orthorhombic CaKI3 (Cmcm) was studied in SCAN (remark: doubtful: it includes the strain energy of another functional's geometry), where its energy of formation equals -1.92 eV per atom. tetragonal InCu3Ba (I4mm) was studied in r2SCAN, where its density equals 6.869 g/cm³, its mean distance to the nearest neighbour equals 2.699 Å, its lattice constant a equals 4.703 Å, its lattice constant c equals 9.679 Å and its mean distance from the Cu site to its first shell of neighbours equals 2.570 Å.